At the PBE+D3 level, Zn2GaAlIn2O8 [C2/m] (remark: doubtful: it includes the strain energy of another functional's geometry) shows an energy of mixing from Zn2GaAl3O8 and Zn2GaIn3O8 in the R-3m structure of 35.25 meV/atom.